{"formula": "CuTaS3", "sg": "Pnma, orthorhombic", "xc": "r²SCAN", "wavenumber ν̃ of the most intense IR line [cm⁻¹]": 167, "intensity of the strongest IR band [km/mol]": 947, "total IR intensity [km/mol]": 1649, "frequency of the highest polar LO mode [cm⁻¹]": 433}
{"formula": "SrLaAsS", "sg": "R3m", "xc": "r²SCAN+rVV10 and r²SCAN", "remark": "signs depend on the cell's orientation", "piezoelectric matrix element e15 (stress-charge form) [C/m²]": -0.17, "piezoelectric matrix element e22 (stress-charge form) [C/m²]": 0.15, "piezoelectric matrix element e31 (stress-charge form) [C/m²]": 0.01, "piezoelectric matrix element e33 (stress-charge form) [C/m²]": -0.02}